DFT results

We ran r²SCAN on Al8GeO14 in Pmc21 and found that its crystallographic density D_x is 3.21 g/cc, its energy above the lowest-energy combination of other phases is 96 meV atom⁻¹ and its cohesive energy (E_coh) is 6.17 eV per atom.